Compound; Symmetry; Case; expt.; Method; Remark; Formation energy per atom [eV/atom]
CsRb3Cu2Sn2; Pm; -; -; PET-OMAD-S (machine-learned potential); -; 0.03
Cs₂Cu₂ZrTe₄; C222; -; -; HSE06; -; -0.88
NiAs-type IrSn; -; -; -; optB88-vdW; doubtful: it includes the strain energy of another functional's geometry; -0.22
HfGeW₂Si₂; Amm2; -; -; PET-OMAD-S (machine-learned potential); -; -0.03
Mn2Fe2PtNi3; C2/m; -; -; HSE06; doubtful: it includes the strain energy of another functional's geometry; -0.13
AuCuBrI; P3m1; -; -; PBEsol; -; -0.12
Cu₅Zn₄Ga; P4/mmm; -; -; r²SCAN+SOC; doubtful: it includes the strain energy of another functional's geometry; -0.09
HgAl4Sb4Te; R3m; -; -; SCAN+rVV10; doubtful: it includes the strain energy of another functional's geometry; -0.19
HNiS₂; Pmn2₁; -; -; rev-vdW-DF2; -; -0.34
pyrite-type NiF₂; -; -; NiF2 (P42/mnm): formation enthalpy = -651.5 kJ/mol (298 K); PBEsol; -; -1.60
Pd₅Al; P4/mmm; -; -; PET-OMat-S (machine-learned potential); -; -0.40
Au₃In₄Sn; P4mm; -; -; PBEsol; -; -0.09
MgSiAsP; C2; C2 atomic arrangement; -; HSE06; -; -0.45
Y₃Li₄Ge₄; Immm; -; -; HSE06; -; -0.75
HgMg₂S₂Se; R3m; -; -; RPA@r²SCAN; -; -1.21
Sr₂FeCrSe₆; Fm-3m; -; -; LDA; doubtful: it includes the strain energy of another functional's geometry; -0.76
LaMgGa; P63/mmc; -; -; HSE06; -; -0.51
Ag₆Si₂O₇; P2/c; -; -; optB88-vdW; doubtful: it includes the strain energy of another functional's geometry; -1.25
Cu₂MgGeS₂Se₂; C2; -; -; LDA; doubtful: it includes the strain energy of another functional's geometry; -0.57
CuAl₃P₂Te₂; P-4m2; -; -; PBEsol; -; -0.40
NbWMoS₆; P3m1; -; -; LDA; -; -1.11
ordered LaNiSn₀.₅Si₀.₅As; P4mm; -; -; HSE06; -; -0.90
AsSb; P2₁/m; -; -; r²SCAN+D3(BJ); -; 0.09
CuInSbTe₄; Imma; -; -; PBEsol; -; -0.08